Computed values

Compound & System & Theory & Shortest Mo-N distance [Å] \\
\hline
gaseous Mo(NCMe)2⁺ & sextet, rearranged, cation of: bis(acetonitrile)molybdenum & ωB97X-D3(BJ) & 2.151 \\